Calculations on tricarbonyl(trimethylenemethane)ruthenium adsorbed on a full inhibitor layer of aniline (bound by aniline → C6H6N* + ½ H2; 3.0 per nm²), less one molecule per cell, on clean rhodium (111) surface (0.99 nm² supercell) with transition-state theory on optB88-vdW//r²SCAN+rVV10 (remark: not checked against measurements; its electronic state is in doubt; r2SCAN+rVV10's magnetism here may be an artefact; with estimated vibrations) yield an Arrhenius activation energy of molecular desorption at 250 °C of 0.75 eV, a log10 of the molecular desorption rate constant in s⁻¹ at 150 °C of 8.7, a log10 of the molecular desorption rate constant in s⁻¹ at 250 °C of 10.4 and a log10 of the molecular desorption rate constant in s⁻¹ at 350 °C of 11.5.
Calculations on tetrakis(tert-butoxo)hafnium adsorbed on amorphous Si2N2O surface model with NH2, OH and NH groups at respective areal densities of 1.7, 3.4 and 3.4 nm⁻² (1.18 nm² supercell) with transition-state theory on r²SCAN+rVV10 (remark: not checked against measurements; a lower, reacted state exists; crowded by its periodic images; one patch of a glass that a learned potential made; the slab has a lower form) yield an Arrhenius activation energy of molecular desorption at 250 °C of 1.23 eV, a log10 of the frequency factor for molecular desorption in s⁻¹ at 250 °C of 22.6, a log10 of the molecular desorption rate constant in s⁻¹ at 150 °C of 7.9, a log10 of the molecular desorption rate constant in s⁻¹ at 250 °C of 10.7 and a log10 of the molecular desorption rate constant in s⁻¹ at 350 °C of 12.6.
With transition-state theory on optB88-vdW//r²SCAN+rVV10, we obtain for tricarbonyl(2,3-dimethylbutadiene)ruthenium adsorbed on chlorinated monoclinic HfO2(-111) slab with a terminal Cl density of 2.3 nm⁻² and a bridging Cl density of 6.9 nm⁻² (lateral cell area 1.31 nm², under 10 Pa of gas) (remark: not checked against measurements; includes the strain of a crowded layer) a common logarithm of the fraction of sites occupied by the intact molecule at equilibrium at 250 °C, disregarding reactions of -7.8.
Calculations on MoO2Cl2 adsorbed on a full inhibitor layer of (dimethylamino)dimethyl(octyl)silane (bound by SiMe2(nOct)(NMe2) + H* → SiC10H23* + C2H7N; 2.8 per nm²), less one molecule per cell, on OH-terminated amorphous SiO2 (4.1 OH nm⁻²) (lateral cell area 1.45 nm², under 10 Pa of gas) with transition-state theory on ωB97M-V//r²SCAN+rVV10 (remark: not checked against measurements; one patch of a glass that a learned potential made; the reference layer relaxed to a lower form; the slab has a lower form; with estimated vibrations) yield a common logarithm of the fraction of sites occupied by the intact molecule at equilibrium at 400 °C, disregarding reactions of -9.0.
With r²SCAN+rVV10, we obtain for the reaction [C2H3O2]* + MoCl5 → Cl* + [C2H3O2]MoCl4 at a full inhibitor layer of acetic acid (bound by AcOH + OH* → C2H3O2* + H2O; 3.4 per nm²) on amorphous WO3 with 4.1 OH/nm² (model of the native oxide on W) (1.46 nm² supercell) (remark: not checked against measurements; from a constrained structure, not a true saddle; one patch of a glass that a learned potential made) a TS energy relative to separated reactants of 0.66 eV and an activation barrier from the adsorbed state of 1.79 eV.
Calculations on the reaction Hf(NMe2)4 → C8H23HfN4* + H* (by C-H scission; Hf(NMe2)4 = tetrakis(dimethylamido)hafnium) at a full inhibitor layer of benzenethiol (bound by PhSH → C6H5S* + ½ H2; 1.9 per nm²) on clean ruthenium (0001) surface (lateral cell area 1.57 nm², under 10 Pa of gas) with transition-state theory on optB88-vdW//r²SCAN+rVV10 (remark: not checked against measurements; assumes that the H is carried off; the inhibitors move aside, over an unknown barrier; with estimated vibrations) yield a base-10 logarithm of the per-site net rate in s⁻¹ at 150 °C, assuming no competing reactions of -2.2, a base-10 logarithm of the per-site net rate in s⁻¹ at 250 °C, assuming no competing reactions of -3.0 and a base-10 logarithm of the per-site net rate in s⁻¹ at 350 °C, assuming no competing reactions of -3.6.
Calculations on HfCl4 adsorbed on a full inhibitor layer of bis(dimethylamino)dimethylsilane (bound by SiMe2(NMe2)2 + H* → SiC4H12N* + C2H7N; 1.8 per nm²) on OH-terminated amorphous Al2O3 (7.2 OH nm⁻²) (1.11 nm² supercell) with transition-state theory on rev-vdW-DF2//r²SCAN+rVV10 (remark: not checked against measurements; one patch of a glass that a learned potential made; the slab has a lower form; with estimated vibrations) yield a log10 of the molecular desorption rate constant in s⁻¹ at 150 °C of 6.0, a log10 of the molecular desorption rate constant in s⁻¹ at 250 °C of 8.2 and a log10 of the molecular desorption rate constant in s⁻¹ at 350 °C of 9.6.
Calculations on the reaction Ru(tmm)(CO)3 → C7H5O3Ru* + H* (by C-H scission, and then H2O leaves to the gas; Ru(tmm)(CO)3 = tricarbonyl(trimethylenemethane)ruthenium) at a full inhibitor layer of (dimethylamino)trimethylsilane (bound by SiMe3(NMe2) + H* → SiC3H9* + C2H7N; 2.8 per nm²) on wurtzite-structure (B4) CoO(0001) with 5.7 bridging OH per nm², standing in for the native oxide of cobalt (lateral cell area 1.40 nm², under 10 Pa of gas) with transition-state theory on rev-vdW-DF2//r²SCAN+rVV10 (remark: not checked against measurements; an unconfirmed saddle; this method nearly closes the oxide's gap; with estimated vibrations) yield an Ea(from adsorbed state, 250 °C) in the Arrhenius rate law of 2.93 eV, a log10 of the rate constant from the adsorbed state in s⁻¹ at 250 °C of -15.3, a log10 of the backward rate constant (s⁻¹) at 250 °C of 10.5 and a decadic logarithm of the reaction probability per incident molecule at 250 °C of -34.8.
Calculations on the reaction MoF6 → MoF5* + F* (opening one of the surface's Si-N bonds) on β-Si3N4(0001) with 6.0 Si-H and 6.0 NH per nm² (1.50 nm² cell, gas at 10 Pa) with transition-state theory on rev-vdW-DF2//r²SCAN+rVV10 (remark: this method missed its lab check on sticking probabilities; includes a rearrangement of the surface; the adsorbed molecule has a nearly broken bond; the path was followed in a higher electronic state; with estimated vibrations) yield a log10 of the rate constant from the adsorbed state in s⁻¹ at 250 °C of -14.1.
With r²SCAN+rVV10, we obtain for a full inhibitor layer of (dimethylamino)trimethylsilane (bound by SiMe3(NMe2) → SiC5H14N* + ½ H2) on bare cubic TaN(100), distorted (1.54 nm² slab cell, inhibitor loading 1.9 molecules/nm²) (remark: this method missed its lab check on layers' densities and losses; its electronic state is in doubt) an average reaction energy per molecule of -1.81 eV.
With optB88-vdW//r²SCAN+rVV10, we obtain for the reaction Ge-H* + MoCl5 → Ge-MoCl4* + HCl at a full inhibitor layer of (dimethylamino)trimethylsilane (bound by SiMe3(NMe2) + H* → SiC3H9* + C2H7N; 3.3 per nm²), less one molecule per cell, on Si0.5Ge0.5(100) with OH on the Si end and H on the Ge end of each dimer, placed on alternate sides of the row (1.22 nm² supercell) (remark: not checked against measurements; one random arrangement of the alloy) a ΔEr for non-interacting reactants going to non-interacting products of -0.25 eV.
Calculations on the reaction MoF5* + H2 → MoHF4* + HF on Cu2O(100), 5.6 bridging OH per nm², as native-oxide model for Cu, with O-MoF5* from MoF6 + O-H* → O-MoF5* + HF (lateral cell area 1.43 nm², under 10 Pa of gas) with transition-state theory on HSE06-D3(BJ)//r²SCAN+rVV10 (remark: not checked against measurements; a lower path may exist; a spin crossing wasn't calculated; its electronic state is in doubt; other bonds change too; the precursor's own reaction is doubtful; the saddle covers only part of the step) yield a base-10 logarithm of the per-site net rate in s⁻¹ at 150 °C, assuming no competing reactions of -10.9, a base-10 logarithm of the per-site net rate in s⁻¹ at 250 °C, assuming no competing reactions of -7.7, a base-10 logarithm of the per-site net rate in s⁻¹ at 350 °C, assuming no competing reactions of -5.7 and a base-10 logarithm of the per-site net rate in s⁻¹ at 450 °C, assuming no competing reactions of -4.4.
Calculations on the reaction [C6H12BO2]* + HfCl4 → Cl* + [C6H12BO2]HfCl3* at a full inhibitor layer of pinacolborane (bound by HBpin → BC6H12O2* + ½ H2; 2.7 per nm²) on clean tungsten (110) surface (1.48 nm² supercell) with r²SCAN+rVV10 yield a Bader atomic charge of the W atom taking part in the reaction, at the transition state of 0.02 e, a Bader atomic charge of the B atom taking part in the reaction, at the transition state of 1.02 e, a Bader atomic charge of the Hf atom taking part in the reaction, at the transition state of 2.03 e and a Bader atomic charge of the Cl atom taking part in the reaction, at the transition state of -0.68 e.
With transition-state theory on rev-vdW-DF2//r²SCAN+rVV10, we obtain for (1-ethyl-1,4-cyclohexadiene)(ethylbenzene)ruthenium adsorbed on a full inhibitor layer of 3-hexyne (bound by hexyne → C6H9* + ½ H2; 2.7 per nm²), less one molecule per cell, on bare Cu(111) (1.48 nm² cell) (remark: not checked against measurements; with estimated vibrations) an Arrhenius activation energy of molecular desorption at 250 °C of 0.80 eV, a log10 of the molecular desorption rate constant in s⁻¹ at 150 °C of 9.5, a log10 of the molecular desorption rate constant in s⁻¹ at 250 °C of 11.3 and a log10 of the molecular desorption rate constant in s⁻¹ at 350 °C of 12.6.
With HSE06-D3(BJ)//r²SCAN+rVV10, we obtain for the reaction MoOCl4 → MoOCl3* + Cl* on amorphous InGaZnO4 with 6.9 OH per nm² (1.16 nm² cell) (remark: r2SCAN+rVV10 missed its lab check on barriers; a higher saddle may lie on the way; includes a rearrangement of the surface; one patch of a glass that a learned potential made; other bonds change too; the adsorbed molecule has a nearly broken bond; the slab has a lower form) an activation barrier from the adsorbed state of 0.47 eV.
Calculations on an inhibitor layer of tris(dimethylamino)(methyl)silane (bound by SiMe(NMe2)3 → SiC7H20N3* + ½ H2) on clean TiN(100) surface (1.78 nm² supercell) with RPBE//r²SCAN+rVV10 (remark: r2SCAN+rVV10 missed its lab check on layers' densities and losses; its electronic state is in doubt; this layer may not form) yield a ΔE_rxn per added molecule, 0 → 0.6 nm⁻² of 1.79 eV.